First-principles data

| Formula | Symmetry | Method | Result |
|---|---|---|---|
| Cl18CsLuNb6 | P-31c | r²SCAN + SOC | spin-orbit-induced spin splitting in the valence band 0.00 meV; valence-band linear Rashba/Dresselhaus spin-splitting coefficient 0.00 eV Å; spin splitting of the conduction band 0.00 meV; CB spin-splitting coefficient α 0.00 eV Å |
| Mg2O8Ta2V | C2/c | r²SCAN+U | bulk-to-shear modulus ratio 2.21; compressional wave velocity 6.08 km/s; vt 3.23 km/s; mean acoustic wave velocity 3.61 km/s; Debye characteristic temperature 480 K; amorphous limit of the lattice thermal conductivity 1.4 W/mK |
| Mg6NSb2 | Fm-3m | r2SCAN | average Bader charge of Mg 1.35 e; average Bader charge of Sb -2.76 e; average Bader charge of N -2.58 e |
| BaCuGeSi2Sr | Fmmm | r2SCAN | bulk modulus B0 60 GPa |
| NaAcI4 | C2/m | r²SCAN+rVV10 | in-plane effective electron mass m*e,∥ 0.72 m0; electron DOS effective mass 2.1 m0; effective density of states for electrons at T = 300 K 7.5e+19 cm^-3; energy separation between the two lowest conduction bands 1.37 eV; hole effective mass mp* 1.5 m0; in-plane effective mass of holes 3.4 m0 |
| NbPtZr2 | P4/mmm | r2SCAN | real part ε1 of the complex permittivity for 633 nm light -11; imaginary permittivity ε″ at 633 nm 26 |
| BaMgS2 | P21/c | r²SCAN+rVV10 | mh* (2° from c) 0.29 m0; hole eff. mass (2° from bc-plane normal) 3.9 m0; hole effective mass along b 8.4 m0 |
| C6H20N2S6 | P2/c | r²SCAN+rVV10 | hole eff. mass (9° from bc-plane normal) 1.7 m0; hole effective mass along b 3.5 m0; mh* (9° from c) 4.4 m0 |